With r2SCAN meta-GGA, we obtain for IrRuS4 (P21/c, #14) a Ru–S nearest-neighbor distance of 2.33 Å, an Ir–S nearest-neighbor distance of 2.34 Å and a smallest sulfur–sulfur separation d_min of 2.34 Å. Calculations on C28H32NiP2S2 (P-1, #2) with r²SCAN+rVV10 yield a C–H nearest-neighbor distance of 1.08 Å, a smallest carbon–carbon separation d_min of 1.39 Å, a C–S nearest-neighbor distance of 1.76 Å, a C–P nearest-neighbor distance of 1.82 Å and a Ni–S nearest-neighbor distance of 2.18 Å. With r2SCAN meta-GGA, we obtain for Cu2CoLa8 (C2/m, #12) a La–Co nearest-neighbor distance of 2.66 Å and a La–Cu nearest-neighbor distance of 2.92 Å. With r2SCAN meta-GGA, we obtain for Rh5ZrSc2B2 (P4/mbm, #127) a Rh–B nearest-neighbor distance of 2.21 Å, a Zr–Rh nearest-neighbor distance of 2.72 Å and a Sc–B nearest-neighbor distance of 2.73 Å. Calculations on NpHCl5 (C2/c, #15) with r²SCAN+rVV10 yield a H–Cl nearest-neighbor distance of 1.56 Å and a Np–Cl nearest-neighbor distance of 2.49 Å. Calculations on ZrRh (Cmcm) with r2SCAN meta-GGA yield a Zr–Rh nearest-neighbor distance of 2.68 Å. Calculations on C6H4BClFIO2 (P-1) with r²SCAN+rVV10 yield a H–O nearest-neighbor distance of 0.97 Å, a C–H nearest-neighbor distance of 1.08 Å, a C–F nearest-neighbor distance of 1.34 Å, a B–O nearest-neighbor distance of 1.35 Å, a smallest carbon–carbon separation d_min of 1.38 Å and an O–I nearest-neighbor distance of 2.08 Å. Calculations on In3Ni4La2 (Cmce, #64) with r2SCAN meta-GGA yield a smallest nickel–nickel separation d_min of 2.62 Å, a La–Ni nearest-neighbor distance of 2.63 Å and a Ni–In nearest-neighbor distance of 2.66 Å. Calculations on Ca8RhSn2 (C2/m) with r2SCAN meta-GGA yield a Ca–Rh nearest-neighbor distance of 2.91 Å and a Ca–Sn nearest-neighbor distance of 3.22 Å. With r2SCAN meta-GGA, we obtain for PdMgSi2 (P21/m, #11) a smallest silicon–silicon separation d_min of 2.31 Å, a Pd–Si nearest-neighbor distance of 2.39 Å and a Mg–Pd nearest-neighbor distance of 2.82 Å. With r2SCAN meta-GGA, we obtain for IrMoTa2 (Fm-3m, #225) a Ta–Ir nearest-neighbor distance of 2.76 Å and a Ta–Mo nearest-neighbor distance of 2.76 Å. Calculations on Cs5SbO4F2 (Amm2, #38) with r²SCAN+rVV10 yield a Sb–O nearest-neighbor distance of 1.89 Å, a Cs–F nearest-neighbor distance of 2.89 Å and a Cs–O nearest-neighbor distance of 2.89 Å. Calculations on Pd2NiMn (I4/mmm, #139) with r2SCAN meta-GGA yield a Mn–Pd nearest-neighbor distance of 2.65 Å and a Ni–Pd nearest-neighbor distance of 2.65 Å. With r2SCAN meta-GGA, we obtain for Cu4PtMn (C2/m, #12) a smallest copper–copper separation d_min of 2.59 Å, a Mn–Cu nearest-neighbor distance of 2.61 Å and a Pt–Cu nearest-neighbor distance of 2.61 Å. With r2SCAN meta-GGA, we obtain for CuSc6Se2 (P-62m, #189) a Sc–Cu nearest-neighbor distance of 2.64 Å and a Sc–Se nearest-neighbor distance of 2.84 Å. With r2SCAN meta-GGA, we obtain for PuYTl2O6 (Fm-3m, #225) a Pu–O nearest-neighbor distance of 2.01 Å, an Y–O nearest-neighbor distance of 2.27 Å and a Tl–O nearest-neighbor distance of 3.03 Å. Calculations on C28H24Cd2N6O12 (P-1, #2) with r²SCAN+rVV10 yield a H–O nearest-neighbor distance of 0.98 Å, a H–C nearest-neighbor distance of 1.08 Å, a N–O nearest-neighbor distance of 1.23 Å, a C–O nearest-neighbor distance of 1.24 Å, a N–C nearest-neighbor distance of 1.32 Å and a smallest carbon–carbon separation d_min of 1.36 Å. With r2SCAN meta-GGA, we obtain for EuLi2SiS4 (I-42m, #121) a Si–S nearest-neighbor distance of 2.13 Å, a Li–S nearest-neighbor distance of 2.45 Å and a Eu–S nearest-neighbor distance of 3.07 Å. Calculations on Co4Zr3Sc (Pmmm, #47) with r2SCAN meta-GGA yield a Zr–Co nearest-neighbor distance of 2.73 Å and a Sc–Co nearest-neighbor distance of 2.77 Å. With r²SCAN+rVV10, we obtain for ordered Cs0.5Rb0.5PbAs (P3m1, #156) a Pb–As nearest-neighbor distance of 2.83 Å, a Rb–As nearest-neighbor distance of 3.36 Å and a Cs–As nearest-neighbor distance of 3.48 Å. With r2SCAN meta-GGA, we obtain for Cu14NiSi (Amm2, #38) a smallest copper–copper separation d_min of 2.49 Å and a Ni–Si nearest-neighbor distance of 2.50 Å. Calculations on Cu2Pd6V (C2/m, #12) with r2SCAN meta-GGA yield a V–Pd nearest-neighbor distance of 2.53 Å and a Pd–Cu nearest-neighbor distance of 2.61 Å. With r2SCAN meta-GGA, we obtain for CaB4Se7 (Pmn21) a B–Se nearest-neighbor distance of 2.04 Å and a Ca–Se nearest-neighbor distance of 3.05 Å. With r2SCAN meta-GGA, we obtain for Li2CoIn8 (P4/mmm) a Co–In nearest-neighbor distance of 2.68 Å, a smallest indium–indium separation d_min of 2.96 Å and a Li–In nearest-neighbor distance of 3.08 Å. Calculations on Mo4W5 (I4/mmm, #139) with r2SCAN meta-GGA yield a smallest molybdenum–molybdenum separation d_min of 2.74 Å and a smallest tungsten–tungsten separation d_min of 2.74 Å. With r²SCAN+U, we obtain for LiFeVP2O8F2 (P1, #1) a P–O nearest-neighbor distance of 1.51 Å, a V–O nearest-neighbor distance of 1.78 Å, a V–F nearest-neighbor distance of 1.88 Å, a Li–F nearest-neighbor distance of 1.91 Å and a Fe–O nearest-neighbor distance of 1.95 Å. With r2SCAN meta-GGA, we obtain for TiFeKSe3 (P21/m, #11) a Fe–Se nearest-neighbor distance of 2.39 Å, a Ti–Se nearest-neighbor distance of 2.55 Å and a K–Se nearest-neighbor distance of 3.27 Å. Calculations on Ga4Co3Fe (P4/mmm, #123) with r2SCAN meta-GGA yield a Co–Ga nearest-neighbor distance of 2.47 Å and a Fe–Ga nearest-neighbor distance of 2.57 Å. Calculations on Y4C2PH (Cmcm, #63) with r2SCAN meta-GGA yield an Y–H nearest-neighbor distance of 2.18 Å, an Y–C nearest-neighbor distance of 2.45 Å and an Y–P nearest-neighbor distance of 2.82 Å. With r²SCAN+rVV10, we obtain for Rb2CsBP2 (C2/c, #15) a B–P nearest-neighbor distance of 1.77 Å, a Rb–B nearest-neighbor distance of 3.21 Å and a Cs–B nearest-neighbor distance of 3.49 Å. With r2SCAN meta-GGA, we obtain for Au4SrSi (Cmcm, #63) an Au–Si nearest-neighbor distance of 2.46 Å and a Sr–Au nearest-neighbor distance of 3.14 Å. With r2SCAN meta-GGA, we obtain for GaAu2Ca3 (P4/mmm, #123) a Ca–Au nearest-neighbor distance of 3.11 Å and a Ca–Ga nearest-neighbor distance of 3.18 Å.